Computed values

| Crystal | Space group | System | Functional | Remark | Result | experimental value |
|---|---|---|---|---|---|---|
| Ni2B | Pnma | - | r2SCAN+rVV10 | - | density of states within about 0.4 eV of the Fermi energy 0.572 states/eV per atom | - |
| ZrOsAs(10-10) surface | P-62m, hexagonal | t_film = 11.3 Å | hybrid DFT (HSE06) | - | theoretical band gap E_g 0.00 eV | bulk ZrOsAs (C22 (Fe2P type), P-62m): band gap 0 eV (a metal, no gap) |
| SrMnTeO6 | P312, trigonal | - | DFT (r2SCAN) | - | electron effective mass 1.05 m0 | - |
| CdSnO3(010) surface | P21/m, monoclinic | t_film = 11.4 Å | hybrid DFT (HSE06) | - | ionization potential 6.66 eV | - |
| Y5Ag2In | I4/mcm | neutral In vacancy, 32-atom cell | r2SCAN+D3(BJ)-ATM | - | density of states within about 0.4 eV of the Fermi energy 1.067 states/eV per atom | - |
| TiSi | Cmmm | - | DFT (r2SCAN) | - | density of states within about 0.2 eV of the Fermi energy 0.512 states/eV per atom; ⟨v_F⟩ 4.608 10⁵ m/s | - |
| VCrRuGa(110) surface | F-43m, cubic | t_film = 6.3 Å | SCAN+rVV10 | doubtful: it includes the strain energy of another functional's geometry | surface formation energy 2.48 J m-2 | - |
| CdAlSbSe(11-20) surface | R3m, rhombohedral | t_film = 19.5 Å | HSE12s | - | ionization potential 5.47 eV | - |